Simulation summary

With DFT (PBEsol), we obtain for a neutral H interstitial in Cs2KZrOF5 (I4mm) (30-atom cell) a net spin magnetisation per cell of 0.999 μ_B and a largest local spin magnetic moment μ_spin of 0.568 μ_B. With DFT (r2SCAN), we obtain for Bi substituting for Ge in chalcopyrite CdGeP2 (I-42d) (1 in 10) a net spin magnetisation per cell of 1 μ_B and a largest local spin magnetic moment μ_spin of 0.130 μ_B. With hybrid DFT (HSE06), we obtain for a gallium dopant on a titanium site (Ga_{Ti}) (site 2 of 2) in Ruddlesden–Popper O10Sr4Ti3 (16.7% Ga doping) (remark: doubtful: the k-mesh, or the interpolation on it, may be too coarse) a net spin magnetisation per cell of 1 μ_B. Calculations on a hafnium dopant on a zinc site (Hf_{Zn}) in chalcopyrite-type P2SnZn (1 out of 8) with r²SCAN+D3(BJ)-ATM (remark: doubtful: the moment doesn't fit the electron count, so bands are partly filled on this k-mesh) yield a net spin magnetisation per cell of 0.603 μ_B and a largest local spin magnetic moment μ_spin of 0.156 μ_B. With DFT-LDA, we obtain for a neutral silver vacancy (Vac_{Ag}) in AgF4NaO4V2 (P2/c, #13) (cell size N_atoms = 48) (remark: doubtful) a net spin magnetisation per cell of 0.111 μ_B and a largest local spin magnetic moment μ_spin of 0.078 μ_B. Calculations on K substituting for Rb in RbMgCrF6 (P312) (25% K) with DFT-LDA yield a net spin magnetisation per cell of 12 μ_B and a largest local spin magnetic moment μ_spin of 2.969 μ_B. With DFT (PBEsol), we obtain for a neutral Sb vacancy in Sr2ZnNSb (P21/m) (30-atom cell) (remark: doubtful: the moment doesn't fit the electron count, so bands are partly filled on this k-mesh) a net spin magnetisation per cell of 0.750 μ_B and a largest local spin magnetic moment μ_spin of 0.015 μ_B. Calculations on a neutral native vanadium interstitial in F2MgMnO8P2V (P-1, #2) (cell size N_atoms = 30) with r²SCAN+rVV10 yield a net spin magnetisation per cell of 17 μ_B and a largest local spin magnetic moment μ_spin of 4.330 μ_B. Calculations on Rh substituting for Ta in Ta2O5 (Pmmn) (25% Rh) with hybrid DFT (HSE06) (remark: doubtful) yield a net spin magnetisation per cell of 2 μ_B and a largest local spin magnetic moment μ_spin of 0.785 μ_B. Calculations on a cobalt dopant on a silicon site (Co_{Si}) in pyrochlore-type In2O7Si2 (1 out of 8) with DFT (r2SCAN) yield a net spin magnetisation per cell of 1 μ_B and a largest local spin magnetic moment μ_spin of 0.863 μ_B. With DFT (r2SCAN), we obtain for a neutral Ge vacancy in HfGeO4 (P4/nbm) (48-atom cell) a net spin magnetisation per cell of 4 μ_B and a largest local spin magnetic moment μ_spin of 0.787 μ_B. Calculations on a neutral zinc vacancy (V_{Zn}) (site 2 of 2) in BHO4Zn2 (P21, #4) (cell size N_atoms = 32) with SOGGA yield a net spin magnetisation per cell of 2 μ_B and a largest local spin magnetic moment μ_spin of 0.315 μ_B. With PBEsol+SOC, we obtain for a neutral tellurium antisite on the antimony site (Te_{Sb}) in ISbTe (C2/m, #12) (cell size N_atoms = 36) (remark: doubtful: the moment doesn't fit the electron count, so bands are partly filled on this k-mesh) a net spin magnetisation per cell of 0.817 μ_B, a largest local spin magnetic moment μ_spin of 0.164 μ_B and a maximum on-site orbital magnetic moment (absolute value) of 0.029 μ_B. Calculations on a gold dopant on a molybdenum site (Au_{Mo}) in β-MoO4Zn (1 out of 4) with rVV10 yield a net spin magnetisation per cell of 0.999 μ_B and a largest local spin magnetic moment μ_spin of 0.245 μ_B. Calculations on a neutral copper vacancy (V_{Cu}) in Co4CuNi (P-6, #174) (cell size N_atoms = 36) with DFT (PBEsol) (remark: doubtful) yield a net spin magnetisation per cell of 43.01 μ_B. Calculations on a neutral U vacancy in UO2 (Fm-3m) (24-atom cell) with DFT (PBEsol) yield a net spin magnetisation per cell of 10 μ_B and a largest local spin magnetic moment μ_spin of 1.491 μ_B. Calculations on a lead dopant on a bismuth site (Pb_{Bi}) (site 2 of 2) in ordered BiOCl0.5Br0.5 (P4mm, #99) (1 out of 8) with DFT-LDA (remark: doubtful: the moment doesn't fit the electron count, so bands are partly filled on this k-mesh) yield a net spin magnetisation per cell of 0.772 μ_B and a largest local spin magnetic moment μ_spin of 0.131 μ_B. Calculations on Ti substituting for In in β-InSe (P63/mmc) (1 in 16) with SOGGA yield a net spin magnetisation per cell of 0.995 μ_B and a largest local spin magnetic moment μ_spin of 0.722 μ_B. Calculations on neutral interstitial oxygen (O_{i}) in CrF5SZn (P1, #1) (cell size N_atoms = 32) with r²SCAN-L yield a net spin magnetisation per cell of 12 μ_B and a largest local spin magnetic moment μ_spin of 2.773 μ_B. With DFT (r2SCAN), we obtain for a sodium dopant on a strontium site (Na_{Sr}) in O4SrY2 (Cmcm, #63) (10% Na doping) a net spin magnetisation per cell of 1 μ_B and a largest local spin magnetic moment μ_spin of 0.055 μ_B. Calculations on a neutral aluminum vacancy (V_{Al}) in AlAuS2 (P2/c, #13) (cell size N_atoms = 32) with DFT (PBEsol) (remark: doubtful) yield a net spin magnetisation per cell of 0.486 μ_B and a largest local spin magnetic moment μ_spin of 0.071 μ_B. With DFT-LDA, we obtain for a tin dopant on a gallium site (Sn_{Ga}) in AlCaGaS4 (C2/c, #15) (1 out of 6) (remark: doubtful: the moment doesn't fit the electron count, so bands are partly filled on this k-mesh) a net spin magnetisation per cell of 0.828 μ_B and a largest local spin magnetic moment μ_spin of 0.215 μ_B. Calculations on an arsenic dopant on a sulfur site (As_{S}) in Mg3S2Se (Immm, #71) (1 out of 18) with DFT (r2SCAN) yield a net spin magnetisation per cell of 1 μ_B and a largest local spin magnetic moment μ_spin of 0.384 μ_B. Calculations on a zinc dopant on a gold site (Zn_{Au}) (4-fold site) in AuH3K (I4/mmm, #139) (1 out of 8) with DFT-LDA (remark: doubtful) yield a net spin magnetisation per cell of 0.028 μ_B and a largest local spin magnetic moment μ_spin of 0.005 μ_B. Calculations on Ni substituting for W in scheelite-type BaWO4 (I41/a) (1 in 8) with r²SCAN+rVV10 yield a net spin magnetisation per cell of 4 μ_B and a largest local spin magnetic moment μ_spin of 1.542 μ_B. Calculations on an erbium dopant on a tungsten site (Er_{W}) in α-O3W (P4/nmm, #129) (12.5% Er doping) with DFT (PBEsol) yield a net spin magnetisation per cell of 5.999 μ_B and a largest local spin magnetic moment μ_spin of 3.115 μ_B. With DFT (r2SCAN), we obtain for a neutral oxygen vacancy (Vac_{O}) (4-fold site) in AlO5SrV (C2/c, #15) (cell size N_atoms = 32) a net spin magnetisation per cell of 2 μ_B and a largest local spin magnetic moment μ_spin of 1.194 μ_B. With DFT-LDA, we obtain for a hydrogen dopant on an oxygen site (H_{O}) (5-fold site) in AlO3Y perovskite (8.33% H doping) a net spin magnetisation per cell of 0.997 μ_B and a largest local spin magnetic moment μ_spin of 0.141 μ_B. With AM05, we obtain for a neutral cadmium vacancy (V_{Cd}) (5-fold site) in CdGeO4Zn (Cm, #8) (cell size N_atoms = 28) a net spin magnetisation per cell of 1.997 μ_B and a largest local spin magnetic moment μ_spin of 0.357 μ_B. With DFT (PBEsol), we obtain for V substituting for Mo in CaMoO4 (I41/amd) (1 in 6) a net spin magnetisation per cell of 1 μ_B and a largest local spin magnetic moment μ_spin of 0.204 μ_B. With TASK, we obtain for a neutral H interstitial in YTl2GaI6 (R3) (30-atom cell) a net spin magnetisation per cell of 1 μ_B and a largest local spin magnetic moment μ_spin of 0.386 μ_B. Calculations on a sodium dopant on a titanium site (Na_{Ti}) in ilmenite-type O3TiZn (1 out of 8) with WC yield a net spin magnetisation per cell of 3 μ_B and a largest local spin magnetic moment μ_spin of 0.438 μ_B.